Calculated properties

We ran dielectric-dependent range-separated hybrid r2SCAN on tantalum atom replacing selenium in a free-standing 2H-WSe2 monolayer (remark: such values missed their lab check) and found that its ε(+/0) − Ev is 1.36 eV, its Ec − ε(+/0) is 1.22 eV, its ε(+1/0) vs. vacuum is -4.41 eV, its ε(0/-) − Ev is 2.23 eV, its Ec − ε(0/-) is 0.35 eV and its ε(0/-1) vs. vacuum is -3.54 eV.
When Si_Hf-W_Hf in monoclinic HfO2 in P2_1/c, monoclinic (net spin 1 μB at charge +1 and 2 μB at charge 0, in a metastable form at charge 0) is calculated with DD-r2SCAN, the ε(+/0) − Ev is 4.31 eV and the Ec − ε(+/0) is 2.27 eV.
We ran DD-RSH-CAM on Rh_La in rhombohedral AlLaO3 in R-3c, rhombohedral (remark: less sure for a partly filled d or f shell; r2SCAN misplaces the host's 4f levels; the host's gap may be too wide) and found that its ε(-/2-) − Ev is 3.70 eV and its Ec − ε(-/2-) is 2.72 eV.
When an extra Co atom in phosphosilicate glass with one P to eight Si (mean over cells' lowest sites) is calculated with r2SCAN+rVV10 on r2SCAN geometries (remark: not checked against measurements; the glass is a bond-switching model; charge or spin leaves the guest in some cells; an electronic state is unsure; inside a band), the ε(3+/2+) − Ev is -1.36 eV.
We ran HSE06 on B_Si-Si_N in beta-N4Si3 (on the N site with 3 Si neighbours at a mean 1.73 Å, net spin 0 μB at charge 0 and 1 μB at charge -1) (remark: the same atoms are lower as another defect; one charge is never the lowest (negative U)) and found that its ε(0/-) − Ev is 4.26 eV and its Ec − ε(0/-) is 1.51 eV.
We ran HSE06 on interstitial Cr in B-Ta2O5 in C2/c (remark: a lower state may be missing; less sure for a partly filled d or f shell; a charge may not be stable; an unsure finite-size correction; the carriers may be the host's own; the host's gap is unsure; this method missed its lab check) and found that its ε(6+/5+) − Ev is 0.03 eV.
When Hf_Ga-V_Ga in monoclinic Ga2O3 (in its lowest form at each charge) is calculated with HSE06 (remark: its two charges lie on unlike sites or axes; not checked against measurements), the ε(0/2-) − Ev is 1.84 eV, the pressure derivative of the (0/-2) level position above the valence-band maximum is 15 meV/GPa and the pressure coefficient of the (0/-2) transition level relative to the conduction band, as depth below the CBM is 31 meV/GPa.
We ran G0W0@r2SCAN + r2SCAN relaxation energies on Sb on Al's site in luzonite Ga3AlAs4 in P-43m (an ordered alloy) (remark: not converged with the cell's size; not checked against measurements) and found that its ε(2+/+) − Ev is 0.94 eV and its ε(+/0) − Ev is 1.35 eV.
We ran HSE06 on Ni_Ga in zinc blende AsGa (in its lowest form at each charge) and found that its ε(-/2-) − Ev is 1.26 eV, its pressure derivative of the (-1/-2) level position above the valence-band maximum is 1 meV/GPa and its pressure coefficient of the (-1/-2) transition level relative to the conduction band, as depth below the CBM is 116 meV/GPa. In experiments on AsGa (F-43m), the defect level above the valence band is 0.35 eV (single crystal, for Ni, acceptor, Ni3+/Ni2+, Ga site, Hall effect vs temperature).
When Ca_Y-Si_Y in cubic O3Y2 in Ia-3, cubic (in its lowest form at each charge) is calculated with r2SCAN (remark: its two charges lie on unlike sites or axes; not checked against measurements), the ε(+/0) − Ev is 0.36 eV, the pressure derivative of the (+1/0) level position above the valence-band maximum is -9 meV/GPa and the pressure coefficient of the (+1/0) transition level relative to the conduction band, as depth below the CBM is 36 meV/GPa.
When Pd_Al in zinc blende AlP is calculated with G0W0@r2SCAN + r2SCAN relaxation energies (remark: less sure for a partly filled d or f shell; not converged with the cell's size; not checked against measurements), the ε(+/0) − Ev is 0.70 eV.
When As_i in galena (PbS) is calculated with DD-RSH-CAM (remark: a lower state may be missing; the guest may have taken a host atom's site; spin-orbit coupling matters here, and is left out; a charge may not be stable; this method missed its lab check), the ε(3+/+) − Ev is 0.23 eV and the Ec − ε(3+/+) is 0.36 eV.